Simulation summary

Within r²SCAN, CrCo7 (P-6m2) is found to have a product of resistivity and electron mean free path along the least favourable axis of 15.2 ×10⁻¹⁶ Ω m² and a transport spin polarisation of 18 %.
Within r²SCAN, Sc6PtBi2 (P-62m) is found to have a bare plasma frequency ω_pl of 2.13 eV, an rms Fermi velocity ⟨v_F²⟩^(1/2) of 2.47 ×10⁵ m/s, a product of electrical resistivity ρ and carrier mean free path λ of 28.2 ×10⁻¹⁶ Ω m², a minimum plasma frequency of 1.49 eV, a maximum plasma frequency of 3.02 eV and a ρλ product along the best axis of 14.4 ×10⁻¹⁶ Ω m².
Within r²SCAN, Zr6AlC4 (Cmcm) is found to have a CIE L* of 73, an a* coordinate in CIELAB color space of -3, a CIELAB yellow-blue coordinate b* of 0.00 and a C*_ab of 3.
K2NaInI4 (P2/m) was studied in r2SCAN+rVV10, where its electron effective mass along the b axis equals 0.37 m₀, its m_e* (3° from [001]) equals 0.46 m₀ and its effective mass of conduction electrons along a direction inclined 3° to the reciprocal lattice vector a* equals 3.2 m₀.